Compound	Symmetry	Functional	Result
trigonal SnSi$_5$C$_6$	P3m1, No. 156	PET-OMat-S (machine-learned potential)	C44 127.5 GPa
trigonal Cd$_2$Mg$_2$S$_3$Se	P3m1, No. 156	MACE-MPA-0 (machine-learned potential)	C44 14.47 GPa; Poisson's ratio (Voigt–Reuss–Hill average) 0.355; polycrystalline longitudinal sound velocity 4.414 km/s; polycrystalline transverse sound velocity 2.094 km/s; Debye temperature from elastic constants 237.4 K